Q: What does optB88-vdW//r2SCAN+rVV10 give for the reaction N-H* + ZrCl4 → N-ZrCl3* + HCl on NH$_{2}$/NH-terminated amorphous Si$_{3}$N$_{4}$ (4.3 NH$_{2}$/nm², 4.3 NH/nm²) (1.16 nm² cell) (remark: not checked against measurements; its edge-sharing tetrahedra may be unusually reactive; one patch of a glass that a learned potential made; the slab has a lower form)?
A: The reaction energy (from the separated reactants to the adsorbed products) is -0.95 eV, the reaction energy (from the separated reactants to the separated products) is -0.48 eV and the desorption energy of the gaseous product is 0.47 eV.

Q: What does r2SCAN+rVV10 give for the reaction O-H* + O-WF5* → (O)2WF4* + HF (later ligand exchange; following O-H* + WF6 → O-WF5* + HF; the grafted W is bonded to one O of the surface) on hydroxylated α-Al$_{2}$O$_{3}$(0001) surface (15.3 bridging OH nm⁻²) (1.37 nm² cell) (remark: not checked against measurements)?
A: The reaction energy (to the separated products) is 0.42 eV, the reaction energy (to the adsorbed products, before desorption) is -0.36 eV and the desorption energy of the gaseous product is 0.78 eV.